Simulation summary

[hybrid DFT (HSE06)] CsI (cesium iodide), (110)-cut slab, approx. thickness 10 Å, Rb instead of the outermost Cs: ionisation energy = 5.7 eV
[r2SCAN+D3(BJ)] ordered In0.5Ga0.5Sb (11-20) (P3m1), t_film = 8.9 Å: ionisation energy = 5.0 eV
[DFT (r2SCAN)] MgTe (magnesium telluride), (10-10)-cut slab, roughly 7 angstroms thick: ionisation energy = 5.9 eV
[PBEsol+D3(BJ)] ordered SnS1.5Se0.5 (Pm), 2D sheet, 4 monolayers (remark: doubtful): ionisation energy = 6.3 eV
[DFT (r2SCAN)] ordered Al0.25Ga0.75N, 2D sheet: ionisation energy = 5.5 eV
[r2SCAN+rVV10] LaTaO4 (lanthanum tantalate) (P2/c), (010) slab, t_film = 17.0 Å: ionisation energy = 7.1 eV
[DFT (PBEsol)] GeS (germanium monosulfide), 2D sheet: ionisation energy = 4.5 eV
[optB88-vdW] β-gallium oxide (100) (C2/m), t_film = 17.9 Å: ionisation energy = 7.3 eV